crystal	space group	case	functional	remark	result
tetragonal RhPd2Cu5 (100)	I4/mmm	3.8 Å thick film	DFT-r2SCAN	-	near-Fermi-level density of states (DOS, window half-width ≈ 0.2 eV) 0.705 states/eV per atom
tetragonal Cu7GaSi2 (100)	I4/mmm	4.0 Å thick film	r2SCAN+SOC	-	near-Fermi-level density of states (DOS, window half-width ≈ 0.2 eV) 0.299 states/eV per atom
hexagonal Y2Zn6Ge3 (10-10)	P-62m	12.9 Å thick film	DFT-r2SCAN	-	near-Fermi-level density of states (DOS, window half-width ≈ 0.2 eV) 0.369 states/eV per atom
monoclinic Ta3Mo8 (100)	C2/m	11.3 Å thick film	DFT-r2SCAN	-	near-Fermi-level density of states (DOS, window half-width ≈ 0.2 eV) 0.732 states/eV per atom
trigonal BaMgAu2Zn2 (10-10)	P-3m1	3.9 Å thick film	DFT-r2SCAN	doubtful	near-Fermi-level density of states (DOS, window half-width ≈ 0.2 eV) 0.319 states/eV per atom
Ba3FeSb2O6	P-3m1	(10-10) surface, 5.0 Å film	vdW-DF	not the ground state	near-Fermi-level density of states (DOS, window half-width ≈ 0.2 eV) 0.675 states/eV per atom; spin polarization P close to the Fermi level -10.25 %; largest single-site spin moment (m_max) 2.974 Bohr magnetons
Mn2Bi3	-	(0001) film, about 9 Å thick	DFT-r2SCAN	-	near-Fermi-level density of states (DOS, window half-width ≈ 0.2 eV) 0.585 states/eV per atom; spin polarization P close to the Fermi level -12.36 %; largest single-site spin moment (m_max) 4.196 Bohr magnetons
FeAuZn	P4/nmm	(100) surface, 11.8 Å film	HSE12s	-	near-Fermi-level density of states (DOS, window half-width ≈ 0.2 eV) 0.297 states/eV per atom; spin polarization P close to the Fermi level -19.88 %; largest single-site spin moment (m_max) 3.441 Bohr magnetons
Pt2Cu	Cmcm	-	DFT (LDA)	-	near-Fermi-level density of states (DOS, window half-width ≈ 0.2 eV) 0.986 states/eV per atom
Ni7In3	C2/m	(010) surface, 5.7 Å film	DFT-PBEsol	-	near-Fermi-level density of states (DOS, window half-width ≈ 0.2 eV) 1.188 states/eV per atom
tetragonal Sc5Pt4Zn	P4/mmm	-	r2SCAN+rVV10	-	near-Fermi-level density of states (DOS, window half-width ≈ 0.2 eV) 0.502 states/eV per atom
Rh2Co3Ni	P3m1	-	DFT-r2SCAN	-	near-Fermi-level density of states (DOS, window half-width ≈ 0.2 eV) 0.868 states/eV per atom; spin polarization P close to the Fermi level -21.09 %; largest single-site spin moment (m_max) 2.028 Bohr magnetons
Hf5ZrRu6	Cmmm	(010) surface, 13.6 Å film	optB88-vdW	-	near-Fermi-level density of states (DOS, window half-width ≈ 0.2 eV) 0.537 states/eV per atom
monoclinic Sc5S6 (010)	C2/m	5.4 Å thick film	DFT-HSE06	-	near-Fermi-level density of states (DOS, window half-width ≈ 0.2 eV) 0.299 states/eV per atom
HfTiAg2	P4mm	-	r2SCAN-L	-	near-Fermi-level density of states (DOS, window half-width ≈ 0.2 eV) 0.590 states/eV per atom; average Fermi velocity 3.865 10⁵ m/s
trigonal Sr6Pt2Au	P-31m	-	DFT-PBEsol	-	near-Fermi-level density of states (DOS, window half-width ≈ 0.2 eV) 0.488 states/eV per atom
Sc6Cu5Zn	Cmmm	(010) surface, 13.7 Å film	DFT-PBEsol	-	near-Fermi-level density of states (DOS, window half-width ≈ 0.2 eV) 0.828 states/eV per atom
LaAuGe	-	(11-20) film, about 9 Å thick (on the ordered crystal's own axes), with Cd for the outermost Au	HISS	-	near-Fermi-level density of states (DOS, window half-width ≈ 0.2 eV) 0.781 states/eV per atom
tetragonal Au4Cu (001)	I4/mmm	9.7 Å thick film	EV93	-	near-Fermi-level density of states (DOS, window half-width ≈ 0.2 eV) 0.271 states/eV per atom
monoclinic Pt2ZnSi2 (110)	C2/m	8.2 Å thick film	optB88-vdW	-	near-Fermi-level density of states (DOS, window half-width ≈ 0.2 eV) 0.270 states/eV per atom
tetragonal Hf2Rh2In (100)	P4/mbm	3.8 Å thick film	N12	doubtful	near-Fermi-level density of states (DOS, window half-width ≈ 0.2 eV) 0.850 states/eV per atom
RhIn2	-	(10-10) slab, around 13 Å in thickness	DFT-r2SCAN	-	near-Fermi-level density of states (DOS, window half-width ≈ 0.2 eV) 0.450 states/eV per atom
hexagonal Cr3N (11-20)	P6322	4.6 Å thick film	DFT-PBEsol	doubtful: this method may have relaxed the cell to another structure than the given one	near-Fermi-level density of states (DOS, window half-width ≈ 0.2 eV) 0.785 states/eV per atom
tetragonal ScTi4Rh5 (101)	P4/mmm	11.7 Å thick film	DFT-PBEsol	-	near-Fermi-level density of states (DOS, window half-width ≈ 0.2 eV) 0.860 states/eV per atom
Ru2Co3Ni2	R3m	(11-20) surface, 3.8 Å film	DFT-PBEsol	-	near-Fermi-level density of states (DOS, window half-width ≈ 0.2 eV) 1.663 states/eV per atom; spin polarization P close to the Fermi level -37.50 %; largest single-site spin moment (m_max) 1.797 Bohr magnetons
orthorhombic RuIr (001)	Pmma	14.1 Å thick film	DFT-r2SCAN	-	near-Fermi-level density of states (DOS, window half-width ≈ 0.2 eV) 0.998 states/eV per atom
tetragonal Pt2Pd3Cu (110)	P4/mmm	7.8 Å thick film	optB88-vdW	-	near-Fermi-level density of states (DOS, window half-width ≈ 0.2 eV) 1.464 states/eV per atom
tetragonal SrRu2Ge2	I4/mmm	-	DFT (LDA)	-	near-Fermi-level density of states (DOS, window half-width ≈ 0.2 eV) 0.468 states/eV per atom
Ba3Pd3Cu	-	(001) slab, approximately 15 Å thick, indexed in the ordered unit cell, with Pt on the outermost Pd sites	DFT-HSE06	-	near-Fermi-level density of states (DOS, window half-width ≈ 0.2 eV) 0.259 states/eV per atom
Ti4NbGa3	I4/mcm	(101) surface, 11.2 Å film	DFT-HSE06	-	near-Fermi-level density of states (DOS, window half-width ≈ 0.2 eV) 0.466 states/eV per atom; spin polarization P close to the Fermi level -4.65 %; largest single-site spin moment (m_max) 1.223 Bohr magnetons
rhombohedral AuCrTe2 (10-10)	R-3m	5.7 Å thick film	DFT-r2SCAN	-	near-Fermi-level density of states (DOS, window half-width ≈ 0.2 eV) 0.309 states/eV per atom; spin polarization P close to the Fermi level 30.31 %; largest single-site spin moment (m_max) 3.885 Bohr magnetons
PtSn4-type IrSn4	-	-	DFT-PBEsol	doubtful	near-Fermi-level density of states (DOS, window half-width ≈ 0.2 eV) 0.395 states/eV per atom